Calculated properties

[r2SCAN+rVV10] rock-salt samarium(II) sulfide, valence configuration includes 4f: spin moment of Sm = 5.66 μB